Computed values

At the phonons alone in r2SCAN, at 300 K level, LiMgRhAl [F-43m] shows a r2SCAN electron mean free path at 300 K of 13.7 nm.
According to phonons alone in r2SCAN, at 300 K, Pd$_4$Cu$_3$In [I4/mmm, No. 139] has a r2SCAN electron mean free path at 300 K of 39.8 nm.
According to phonons alone in r2SCAN, at 300 K, Li2IrAl [F-43m] has a r2SCAN electron mean free path at 300 K of 17.2 nm.
According to phonons alone in r2SCAN, at 300 K, sodium auride [P6$_3$/mmc, No. 194] has a r2SCAN electron mean free path at 300 K of 15.8 nm.
At the phonons alone in r2SCAN, at 300 K level, Re$_3$Os$_4$N [P-6m2, No. 187] shows a r2SCAN electron mean free path at 300 K of 4.9 nm.
According to phonons alone in r2SCAN, at 300 K, LiNi [P-6m2] has a r2SCAN electron mean free path at 300 K of 14.8 nm.
According to phonons alone in r2SCAN, at 300 K, Zr$_5$Pb$_3$Te [P6$_3$/mcm, No. 193] has a r2SCAN electron mean free path at 300 K of 7.9 nm.
According to phonons alone in r2SCAN, at 300 K, Ac$_3$InN [Pm-3m, No. 221] has a r2SCAN electron mean free path at 300 K of 7.5 nm.
At the phonons alone in r2SCAN, at 300 K level, Ir$_4$BeAl$_3$ [Im-3m, No. 229] shows a r2SCAN electron mean free path at 300 K of 87.8 nm.
At the phonons alone in r2SCAN, at 300 K level, ScZrP2 [R-3m] shows a r2SCAN electron mean free path at 300 K of 7.0 nm.
According to phonons alone in r2SCAN, at 300 K, YCd2Sn [P4/mmm] has a r2SCAN electron mean free path at 300 K of 14.3 nm.
At the phonons alone in r2SCAN, at 300 K level, LiNi$_4$Sn$_4$Ge [P3m1, No. 156] shows a r2SCAN electron mean free path at 300 K of 10.1 nm.
At the phonons alone in r2SCAN, at 300 K level, LiNiAlSi [F-43m, No. 216] shows a r2SCAN electron mean free path at 300 K of 16.4 nm.
According to phonons alone in r2SCAN, at 300 K, CaHo$_3$Ni$_4$B$_{16}$ [I-4m2, No. 119] has a r2SCAN electron mean free path at 300 K of 11.2 nm.
According to phonons alone in r2SCAN, at 300 K, Pd$_2$CuIn [I4/mmm, No. 139] has a r2SCAN electron mean free path at 300 K of 32.6 nm.
At the phonons alone in r2SCAN, at 300 K level, NiBe4Ge [F-43m] shows a r2SCAN electron mean free path at 300 K of 3.9 nm.
According to phonons alone in r2SCAN, at 300 K, NbMo$_2$Ge [P4$_2$/mmc, No. 131] has a r2SCAN electron mean free path at 300 K of 5.8 nm.
According to phonons alone in r2SCAN, at 300 K, LaRuSi$_3$ [I4mm, No. 107] has a r2SCAN electron mean free path at 300 K of 6.9 nm.
At the phonons alone in r2SCAN, at 300 K level, SrRhGeH [P4/nmm, No. 129] shows a r2SCAN electron mean free path at 300 K of 12.6 nm.
According to phonons alone in r2SCAN, at 300 K, LaIr$_2$Si$_2$ [I4/mmm, No. 139] has a r2SCAN electron mean free path at 300 K of 12.7 nm.
According to phonons alone in r2SCAN, at 300 K, RaIr$_2$Si$_2$ [I4/mmm, No. 139] has a r2SCAN electron mean free path at 300 K of 13.8 nm.
According to phonons alone in r2SCAN, at 300 K, Pt$_5$AgSi [P4/mmm, No. 123] has a r2SCAN electron mean free path at 300 K of 8.0 nm.
At the phonons alone in r2SCAN, at 300 K level, Ti$_3$AlH [Pm-3m, No. 221] shows a r2SCAN electron mean free path at 300 K of 2.6 nm.
At the phonons alone in r2SCAN, at 300 K level, hafnium indium carbide MAX phase shows a r2SCAN electron mean free path at 300 K of 16.6 nm.
At the phonons alone in r2SCAN, at 300 K level, WC-type tantalum arsenide shows a r2SCAN electron mean free path at 300 K of 28.2 nm.
According to phonons alone in r2SCAN, at 300 K, Ta$_3$CAs$_2$ [P6$_3$/mmc, No. 194] has a r2SCAN electron mean free path at 300 K of 10.9 nm.
According to phonons alone in r2SCAN, at 300 K, HfRu3C [Pm-3m] has a r2SCAN electron mean free path at 300 K of 17.6 nm.
According to phonons alone in r2SCAN, at 300 K, Zr$_3$Cu [P4/mmm, No. 123] has a r2SCAN electron mean free path at 300 K of 4.1 nm.
At the phonons alone in r2SCAN, at 300 K level, LiMg$_2$Ag [P4/mmm, No. 123] shows a r2SCAN electron mean free path at 300 K of 18.6 nm.
According to phonons alone in r2SCAN, at 300 K, LuYCd$_2$ [Fm-3m, No. 225] has a r2SCAN electron mean free path at 300 K of 6.1 nm.
At the phonons alone in r2SCAN, at 300 K level, NaNbWB$_6$ [R3m, No. 160] shows a r2SCAN electron mean free path at 300 K of 22.9 nm.
According to phonons alone in r2SCAN, at 300 K, MgCuSn [F-43m, No. 216] has a r2SCAN electron mean free path at 300 K of 19.1 nm.